Computed values

Task: estimate the r2SCAN+rVV10 result for Ir$_{2}$SbS$_{3}$ (P2$_{1}$) (remark: the magnetic order is undecided).
Answer: maximum local magnetic moment 0.11 μ_B, net magnetization 0.05 T, magnitude of the spin polarization at the Fermi level 34 % and energetic preference for ferromagnetism over the lowest-lying alternative ordering 3 meV per magnetic atom

Task: estimate the DFT (r2SCAN) result for IrMgBiNaO$_{6}$ (P2$_{1}$).
Answer: maximum local magnetic moment 0.94 μ_B, net magnetization 0.00 T and energetic preference for ferromagnetism over the lowest-lying alternative ordering -127 meV per magnetic atom

Q: What does DFT (r2SCAN) give for CrZn$_{3}$Te$_{4}$ (I2$_{1}$3)?
A: The maximum local magnetic moment is 3.68 μ_B, the net magnetization is 0.20 T, the magnitude of the spin polarization at the Fermi level is 100 % and the energetic preference for ferromagnetism over the lowest-lying alternative ordering is 57 meV per magnetic atom.

Q: What does r2SCAN+U give for iron(II) molybdate (P2/c)?
A: The maximum local magnetic moment is 3.42 μ_B and the net magnetization is 0.00 T.

Q: What does DFT (r2SCAN) give for K4Cr5O10 (R-3m) (remark: the magnetic order is undecided)?
A: The maximum local magnetic moment is 2.47 μ_B, the net magnetization is 0.10 T, the magnitude of the spin polarization at the Fermi level is 58 % and the energetic preference for ferromagnetism over the lowest-lying alternative ordering is 0.0 meV per magnetic atom.

Task: estimate the r2SCAN+U result for TiNiLu$_{2}$O$_{6}$ (R3).
Answer: maximum local magnetic moment 1.69 μ_B, net magnetization 0.00 T and energetic preference for ferromagnetism over the lowest-lying alternative ordering -1 meV per magnetic atom

Task: estimate the DFT-PBE result for InFeCo$_{2}$Se$_{4}$ (I2$_{1}$2$_{1}$2$_{1}$).
Answer: maximum local magnetic moment 2.80 μ_B, net magnetization 0.00 T, magnitude of the spin polarization at the Fermi level 0.0 % and energetic preference for ferromagnetism over the lowest-lying alternative ordering -97 meV per magnetic atom

Task: estimate the r2SCAN+rVV10 result for Co$_{2}$OCl$_{2}$ (P-3m1).
Answer: maximum local magnetic moment 2.53 μ_B and net magnetization 0.00 T

Q: What does DFT-PBE give for IrUY$_{4}$ (P4/mcc)?
A: The maximum local magnetic moment is 2.66 μ_B, the net magnetization is 0.00 T, the magnitude of the spin polarization at the Fermi level is 0.0 % and the energetic preference for ferromagnetism over the lowest-lying alternative ordering is -12 meV per magnetic atom.

Task: estimate the DFT (r2SCAN) result for Cr$_{3}$TlO$_{8}$ (C2/m).
Answer: maximum local magnetic moment 2.20 μ_B, net magnetization 0.00 T and energetic preference for ferromagnetism over the lowest-lying alternative ordering -19 meV per magnetic atom

Task: estimate the r2SCAN+U result for Fe$_{3}$Na$_{7}$O$_{10}$ (C2/m).
Answer: maximum local magnetic moment 3.97 μ_B, net magnetization 0.00 T and energetic preference for ferromagnetism over the lowest-lying alternative ordering -2 meV per magnetic atom

Q: What does r2SCAN+U give for NiCrIO6 (P42nm)?
A: The maximum local magnetic moment is 2.41 μ_B, the net magnetization is 0.00 T and the energetic preference for ferromagnetism over the lowest-lying alternative ordering is -5.4 meV per magnetic atom.